Simulation summary

At the r²SCAN+rVV10 level, a surface Al atom (bonded to 5 O; 1.5 Å below the adsorbate-free surface's top heavy atom) beside intact adsorbed MoF6 on bare α-Al2O3(0001) (coverage 0.73 per nm²) (remark: partly dissociated, with a bond stretched by over 18%; at best metastable, as a reacted form is lower; a bond of the surface opens) shows a shortest Al-O bond distance of 1.79 Å and a largest bond length d(Al–O) of 1.90 Å.